Computed values

crystal & symmetry & theory & result \\
\hline
Sc2Pd9Au & P4/mmm & r2SCAN & minimum Sc–Pd interatomic distance 2.78 angstrom; minimum Pd–Au interatomic distance 2.80 angstrom; distance between nearest palladium atoms 2.80 angstrom \\
Co$_4$MgTi$_5$ & P4/mmm & r2SCAN & maximum local spin magnetic moment μ$_{spin}$ within a sphere 1.41 Bohr magnetons \\
Ag$_2$PdZn & P4/mmm & r2SCAN & C$_{11}$ 166 GPa; C$_{12}$ 113 GPa; C$_{13}$ 107 GPa; C$_{33}$ 169 GPa; C$_{44}$ 63.3 GPa; C$_{66}$ 65.0 GPa \\
C$_4$CdMg$_3$O$_{12}$ & R32 & r2SCAN & effective mass of electrons in the (001) plane 0.80 m_e; effective electron mass in the c direction 1.9 m_e \\
B$_2$CaFe$_2$O$_7$ & R32 & r²SCAN+U & formation energy per atom -2.40 eV per atom \\
AgBr$_5$CaIn$_2$ & Cmc2$_1$ & r²SCAN+rVV10 & Ag 4d PDOS per atom integrated over occupied states 9.9; silver 4d band centre (filled states only, valence band top at zero) -2.93 eV; In 5s PDOS per atom integrated over occupied states 1.9; indium 5s band centre (filled states only, valence band top at zero) -2.74 eV; In 5p PDOS per atom integrated over occupied states 0.9; Br 4p PDOS per atom integrated over occupied states 5.5 \\
AsCuLaO & P4/nmm & r2SCAN & interband ε$_2$ at 0.5 eV 18; interband ε$_2$ at 0.75 eV 3.5; interband ε$_2$ at 1 eV 0.50; interband ε$_2$ at 1.25 eV 0.42; interband ε$_2$ at 1.5 eV 0.49; interband ε$_2$ at 2 eV 1.0 \\
MnNbP & P$\bar{6}$2m & r2SCAN & magnetization 0.23 T; spin polarisation at the Fermi level 18 % \\